Calculated properties

Crystal	Symmetry	Case	Method	Remark	Result	expt.
α-titanium	P6$_{3}$/mmc, no. 194	substitutional chromium dopant	DFT (r2SCAN)	-	on-site magnetic moment of the solute 3.2 μ_B; total magnetization change on defect formation 3.0 μ_B	-
beryllium-doped InAs (F-43m) with a dopant concentration of 2.8×10²⁰ atoms/cm³ (1.56% of the indium replaced)	-	periodically arranged neutral impurities, cell dimensions from r2SCAN+rVV10 for the undoped crystal, no spin-orbit interaction	LAK on r2SCAN geometries	the same calculation in HSE06 missed its lab check	doping-induced increase in optical bandgap 0.243 eV; hole optical effective mass 0.491 m0; bare plasma frequency ω$_{p}$ 0.883 eV	-
substrate-free HfO$_{2}$ film 12 cation layers thick, cut parallel to the (100) plane of the monoclinic P21/c crystal	-	bare surfaces	LDA on r2SCAN+rVV10 geometries	not checked against measurements	γ$_{surf}$ (mean of both faces) 2.03 J/m²; total energy relative to the bulk m-phase (P21/c) 287.8 meV per cation; abs(E$_{vac}$(top face) − E$_{vac}$(bottom face)) 0.00 eV	-
low-cristobalite SiO$_{2}$ (101) facet terminated by single silanols at 4.9/nm²	-	surface O atom (bonded to H and Si, and to Zr of the adsorbate; donating an H bond to O; 0.1 Å below the adsorbate-free surface's top heavy atom) beside intact adsorbed ZrCl4, adsorption density 0.61 nm⁻²	r2SCAN+rVV10	-	d(O–H) 0.98 angstrom; d(O–Si) 1.68 angstrom; d(O–Zr_ads) 2.33 angstrom; d(H···O) of the donated H-bond 2.07 angstrom	-
pair of neutral Mg and Mn atoms in vacuum	-	in the lowest electronic state located	scalar-relativistic r2SCAN	-	HOMO energy at 1 Å -2.98 eV; HOMO energy at 1.1 Å -2.34 eV; HOMO energy at 1.2 Å -3.17 eV; HOMO energy at 1.3 Å -3.63 eV; HOMO energy at 1.4 Å -3.57 eV; HOMO energy at 1.5 Å -3.48 eV	-
otherwise H-covered Si(001)-2×1	-	reaction SiH2Br2(g) → SiH2Br* + Br* (dissociative adsorption) at the two atoms of one dimer (bare Si and bare Si), 2.36 nm² cell	transition-state theory on HSE06-D3(BJ)//r2SCAN+rVV10 with a ωB97M-V cluster correction	r2SCAN+rVV10 missed its lab check on barriers	log10(r/s⁻¹) per free site from the gas at 1 Torr and 400 °C 4.3; log10(r/s⁻¹) per free site from the gas at 1 Torr and 600 °C 3.6; log10(r/s⁻¹) per free site from the gas at 1 Torr and 800 °C 3.2; log10(r/s⁻¹) per free site from the gas at 1 Torr and 1000 °C 2.9; log10 surface reaction rate constant (s⁻¹, from the adsorbed state, 400 °C) 11.6; log10 surface reaction rate constant (s⁻¹, from the adsorbed state, 600 °C) 11.7	-
pristine W(110) compared with an amorphous Si$_{3}$N$_{4}$ surface carrying 4.3 NH$_{2}$ and 4.3 NH groups per nm²	-	initial uptake of TaCl5 after the inhibitor aniline (100 Pa; a layer with a one-molecule gap in each cell wherever it stays), precursor supplied at 10 Pa	transition-state theory on optB88-vdW//r2SCAN+rVV10 (no better than guessing on published processes)	r2SCAN+rVV10 missed its lab check on sticking probabilities; first steps on ideal surfaces, not a film's selectivity; one patch of a glass that a learned potential made; the slab has a lower form; this approach missed its lab check on selectivity; uptake on W(110) may be too high	log10 of the ratio of the uptake rate on W(110) to that on Si$_{3}$N$_{4}$ at 250 °C 0.0; log10 of the ratio of the uptake rate on W(110) to that on Si$_{3}$N$_{4}$ at 400 °C 0.0; log10 of the ratio of the uptake rate on W(110) to that on Si$_{3}$N$_{4}$ at 550 °C 0.1	-
Cu (copper)	Fm-3m, no. 225	(650) surface, off-cut from (110), not reconstructed	LDA on rescaled PBEsol geometries	not checked against measurements	vacuum work function 4.75 eV	Cu (fcc, Fm-3m): work function = 4.65 eV (polycrystal, photoelectric)
C$_{2}$H$_{6}$(ads) on clean Rh(111)	-	associative (non-dissociative) adsorption at 1.01 nm⁻²	r2SCAN+rVV10	-	deformation energy of the surface 0.00 eV; E(adsorbate in adsorbed geometry) − E(relaxed free adsorbate) 0.02 eV; adsorbate-slab interaction energy, excluding deformation energies -0.42 eV; change in nonlocal dispersion energy on adsorption -0.25 eV	-
amorphous indium-zinc oxide (1:2 In:Zn)	-	O atom (bonded to 1 In and 3 Zn; 2.83 Å from the defect) at an O vacancy holding one H (charge +1; as H on metal; the missing O was bonded to 2 In and 2 Zn; nearest metals Zn at 2.0 Å, Zn at 2.1 Å, In at 2.1 Å, In at 2.4 Å and Zn at 3.4 Å)	HSE06 on r2SCAN geometries	such values missed their lab check; a learned potential made the glass	oxygen-17 quadrupolar coupling C_Q -4.42 MHz	-
a-InGaZnO$_{4}$ (cooling rate 3 K/ps)	-	Zn atom (bonded to 4 O; 2.77 Å from the defect) at an O vacancy (charge +2; the missing O was bonded to 1 In and 2 Ga; nearest metals Ga at 2.4 Å, Zn at 2.7 Å, Ga at 2.7 Å, In at 2.8 Å and Zn at 2.8 Å)	DFT (r2SCAN)	such values missed their lab check; a learned potential made the glass	nuclear quadrupole coupling constant C_Q of ⁶⁷Zn 24.3 MHz; quadrupolar asymmetry parameter η$_{Q}$ 0.65	-
atomic Ru adsorbed on Ru(10-15)	-	-	rev-vdW-DF2	this method missed its lab check	E$_{form}$ relative to bulk Ru 0.42 eV	-
amorphous oxide with a metal composition of In:Ga:Zn = 3:2:1	-	In atom (neighbours O at 2.01, 2.14, 2.20 and 2.22 Å; H at 1.85 Å; nearest metal Ga at 2.86 Å; 1.85 Å from the defect) at an O vacancy holding one H (charge +1; as H on metal; the missing O was bonded to 3 In and 1 Ga; nearest metals In at 1.9 Å, In at 2.2 Å, In at 2.6 Å, Ga at 2.7 Å and In at 3.8 Å)	DFT (r2SCAN)	not checked against measurements; a learned potential made the glass; without the cell's charged background, about 0.2 eV higher per unit of positive charge; with the core hole its sign may differ	initial-state In 1s core-level shift (CLS) from the mean In binding energy in the defect-free film 0.26 eV; defect-induced initial-state shift in the In 1s binding energy of the same atom 0.23 eV	-
the gas-phase reaction BH2(tBu) → BH3 + Me2C=CH2	-	-	ωB97M(2)//PBE0-D3(BJ)	not checked against measurements	reaction enthalpy change, ΔH$_{rxn}$ (298 K) 114.6 kJ/mol	-
reaction AlCpI* → AlI* + (Cp)* on Al/Co-terminated CoAl(110)	-	-	optB88-vdW//rev-vdW-DF2	this method puts whole depositions too far uphill	reaction energy with each species adsorbed separately 0.18 eV	-
S substituting for Ti at the coincidence interface of C54 TiSi2(001) with Ru(0001)	-	most stable site, one solute atom per 0.79 nm², matched at 1:3 surface cells, rotated by 29.9°, Ru strained by 2% and 1.4%, with a the shortest axis and c the longest	DFT (r2SCAN)	an idealized interface, with no sites tried inside the Ru	smallest S-Ru spacing around the S solute 2.23 angstrom; smallest S-Si spacing around the S solute 2.84 angstrom; QTAIM charge of the S solute -0.52 e; site volume of the S solute from Voronoi tessellation 14.3 Å³	-
amorphous MoO$_{3}$ with 4.1 OH/nm² (model of the native oxide on Mo)	-	butanethiol adsorbed, 1.46 nm² periodic slab model	rev-vdW-DF2//r2SCAN+rVV10	not checked against measurements; one patch of a glass that a learned potential made	molecular ΔE$_{ads}$ (negative for binding) -0.82 eV	-
fourth transition state in the aqueous cleavage of the Si-N bond of Si(NH2)3-NHSiF3 (a cluster model of silicon nitride) by H3PO4	-	3 further explicit waters, etchant at 1 mol/L, associative path; at this point: Si-N breaks	B3LYP-D4/C-PCM	-	d(Si–N) for the bond to the leaving group 2.486 angstrom; unsigned wavenumber of the imaginary mode 93 cm-1	-
polar orthorhombic (Pca21) Hf0.5Zr0.5O2 with La on 3.12% of the cation sites, Gd on 3.12% of the cation sites and compensating vacancies on 1.56% of the O sites	-	stress-free, one quasi-random Hf15Zr15LaGdO63 cell, single domain, axis 1 the long one and 3 along the polarization as counted from fluorite	DFT-PBEsol	not checked against measurements	elastic stiffness C$_{11}$ 357 GPa; elastic stiffness C$_{22}$ 357 GPa; elastic stiffness C$_{33}$ 354 GPa; elastic stiffness C$_{23}$ 119 GPa; elastic stiffness C$_{13}$ 112 GPa; elastic stiffness C$_{12}$ 141 GPa	-
monoclinic gallium(III) oxide	-	phosphorus incorporated on the oxygen sublattice, charge +2, spin 1/2, on the O site with 3 Ga at a mean 1.91 Å, about C1 symmetry, nucleus: Ga with 3 O at 1.80 to 1.85 Å and 1 P at 2.24 Å, 2.24 Å from the atom with the most spin	DD-PBE0 on HSE06 geometries	this charge is never the stable one	⁶⁹Ga quadrupole coupling constant 17.5 MHz; integrated spin magnetization in the atom's Voronoi volume 0.009 electrons	-
S-adsorbed Al(110) (θ = 2.2 S/nm², initially adsorbate-free surface)	-	reaction S(g) → S(surface), in-plane supercell area: 0.90 nm2	rev-vdW-DF2//r2SCAN+rVV10	r2SCAN+rVV10 missed its lab check	integral reaction energy at this coverage, averaged from zero coverage -4.90 eV	-
reaction MoH(Cp)* → Mo(Cp)* + H* on Mo(111)	-	-	r2SCAN+rVV10//rev-vdW-DF2	this method puts whole depositions too far uphill	reaction energy with each species adsorbed separately -0.15 eV	-
gas-phase reaction Si(NMe2)3(SMe) → Si(NMe2)3 + SMe	-	-	PBE0-D3(BJ)	-	Si-L bond length in the reactant (L = leaving ligand, bound through S) 2.150 angstrom; total Wiberg-Mayer bond order to the leaving ligand 0.86; relaxed stretching force constant of the bond being broken 215 N/m; sum of Bader atomic charges over the leaving ligand in the reactant -0.72 e; D$_{e}$ (frozen fragment geometries) 386 kJ/mol	-
RhCl(PF3)* -> Rh(PF3)* + Cl* on RhSi(011) with the MnP structure, Si-terminated, in the b < a < c setting	-	-	harmonic transition-state theory on rev-vdW-DF2	this method missed its lab check on barriers	decadic logarithm of the forward rate coefficient in s⁻¹ at 200 °C 9.2; decadic logarithm of the forward rate coefficient in s⁻¹ at 300 °C 9.8; decadic logarithm of the forward rate coefficient in s⁻¹ at 400 °C 10.2; log10 of the reverse rate constant in s⁻¹ at 300 °C, per site at unit coverages 8.5	-
the aqueous conversion of [Cu(C2F3O2)(H2O)5]⁺ (octahedral, doublet, ligand bound by 1 carboxyl O) to [Cu(C2F3O2)(H2O)4]⁺ (square pyramidal, doublet, ligand bound by 1 carboxyl O)	-	balanced by liquid water; ligand, in any protonation state: trifluoroacetate	r2SCAN-D4/SMD//B3LYP-D4 with no outer waters	not checked against measurements	ΔG°(25 °C) 0.8 kJ/mol	-
a free-standing (111) film of 5 cation layers cut from non-polar orthorhombic (Pbcn) Hf0.5Zr0.5O2	-	indexed on a 4.9 × 5.7 × 5.2 Å cell, Hf and Zr in alternate planes, bare	r2SCAN+rVV10	this method missed its lab check; it may have no barrier to the lower form; only metastable	deviation of the cation interplanar spacing d_1,2 from its bulk value (planes indexed from the higher-vacuum-level surface) -0.1 %; deviation of the cation interplanar spacing d_2,3 from its bulk value (planes indexed from the higher-vacuum-level surface) 0.2 %; deviation of the cation interplanar spacing d_3,4 from its bulk value (planes indexed from the higher-vacuum-level surface) 0.0 %; deviation of the cation interplanar spacing d_4,5 from its bulk value (planes indexed from the higher-vacuum-level surface) -0.2 %	-
tetragonal (P42/nmc) HfO2 with Ti on 6.25% of the cation sites	-	clamped to the polar phase's (111) plane at 0% biaxial strain, in its own lowest orientation, one quasi-random Hf30Ti2O64 cell	HSE06 on r2SCAN+rVV10 geometries	the same calculation in r2SCAN+rVV10 missed its lab check	energy above the polar Pca2_1 film 45.1 meV per formula unit	-
amorphous oxide with a metal composition of In:Ga:Zn = 5:1:3	-	O atom (bonded to 2 In and 1 Zn; 3.05 Å from the defect) at interstitial H (charge -1; as a hydroxyl; nearest metals Zn at 2.6 Å, In at 2.8 Å, In at 2.9 Å, In at 3.1 Å and In at 3.1 Å)	LAK on r2SCAN geometries	such values missed their lab check; a learned potential made the glass; metals trap two of the electrons, and in HSE06 such forms are almost never as stable as charge +1; includes a lasting rearrangement of the glass	oxygen-17 quadrupolar coupling C_Q 4.38 MHz	-
clean W(100)	-	one impact of a neutral 25 eV He atom, incident along the normal, on a line that passes 1.27 Å from W at the top and 1.01 Å from W 1.5 Å below the top, slab at 0 K	r2SCAN molecular dynamics	not checked against measurements; one trajectory, not a mean	reflected He kinetic energy 21.46 eV; kinetic energy of reflected helium normalised to its impact energy (E/E$_{0}$) 85.8 %; angle of reflection θ$_{r}$ of He relative to the normal 39 deg; angular deflection of the scattered helium from its initial direction 141 deg	-
Ag (silver)	Fm-3m, no. 225	(111) cleavage with Ge replacing Ag atoms at the fracture plane, Ge coverage 3.42 atoms nm⁻² or 1 per 4 primitive 1×1 cells, no net cell charge, cleavage through a 2.37 Å interlayer gap	PBEsol on rescaled r2SCAN geometries	the same calculation in r2SCAN missed its lab check	relaxed ΔW$_{sep}$ per Ge atom (bulk-to-surface E$_{seg}$, negative if embrittling) -0.34 eV; relaxed (W$_{sep}$ − W$_{sep}$,pure)/W$_{sep}$,pure -9.2 %	-
gas-phase reaction e + InCl(NH$_{2}$)$_{2}$ → In(NH$_{2}$)$_{2}$ + Cl⁺ + 2e	-	-	ωB97M-V//ωB97X-D3(BJ)	not checked against measurements	reaction threshold energy from thermochemistry at 0 K 17.08 eV	-
SiHCl adsorbed on Ni/Si-terminated NiSi(010) (axes b < a < c)	-	-	rev-vdW-DF2	this method missed its lab check	formation energy relative to SiH$_{4}$(g), HCl(g) and H$_{2}$(g) -2.00 eV	-